Simulation summary

[LDA on r2SCAN+rVV10 geometries] vacuum-separated HfO₂ (112) slab containing 8 cation planes and constructed from the tetragonal structure (space group P42/nmc), hkl for a 3.6 × 3.6 × 5.2 Å cell, ε_biax = +3%, bare (remark: not checked against measurements; the film left that phase as it relaxed, and what it became depends on the search): excess energy per surface area (mean of both faces, relative to the equally strained crystal) = 1.773 J/m², energy relative to the bulk monoclinic (P21/c) phase without strain = 720.9 meV per cation, magnitude of the difference between its faces' vacuum levels = 0.00 eV
[r2SCAN on r2SCAN+rVV10 geometries] vacuum-separated Hf₀.₅Zr₀.₅O₂ (112) slab containing 8 cation planes and constructed from the tetragonal structure (space group P42/nmc), Miller indices referred to a 3.6 × 3.6 × 5.2 Å cell, alternating Hf and Zr planes, under -3% biaxial strain, clean surfaces (remark: not checked against measurements; the film left that phase as it relaxed, and what it became depends on the search): excess energy per surface area (mean of both faces, relative to the equally strained crystal) = 1.496 J/m², energy relative to the bulk monoclinic (P21/c) phase without strain = 587.0 meV per cation, magnitude of the difference between its faces' vacuum levels = 0.00 eV
[r2SCAN+rVV10] slab model of the orthorhombic Pca21 ZrO₂ (001) surface (free-standing, 6 cation layers), polar axis c, with 1 × (O²⁻ added on the positive face and O²⁻ taken off on the negative face) per 27 Å² cell, faces named by its polarization as cut (remark: not checked against measurements; the film left that phase as it relaxed, and what it became depends on the search): excess energy per surface area (mean of both faces, relative to the crystal) = 1.910 J/m², energy relative to the bulk monoclinic (P21/c) phase = 565.1 meV per cation, vacuum level at the polarization's positive face minus that at its negative face = -0.27 eV